{"formula": "Al2Ga2SSe3", "sg": "P3m1", "xc": "vdW-DF2", "remark": "doubtful: it includes the strain energy of another functional's geometry", "heat of formation [eV per atom]": -0.78}
{"formula": "Mg2SnSiN4", "sg": "I-4", "xc": "PBE+D3", "electron effective mass m* [m0]": 0.26}